Calculated properties

## reduced-density amorphous SiO₂, one CO molecule, at one cell's lowest site, centred 3.34 Å from the nearest atom of the undisturbed glass, closest contact C to O 3.10 Å, at rest
r²SCAN+rVV10 results
remark: the glass is a bond-switching model
Bader charge of the molecule: 0.00 e
bond length in the molecule: 1.135 Å
largest displacement of an atom of the glass: 0.12 Å
strain energy of the glass: 0.00 eV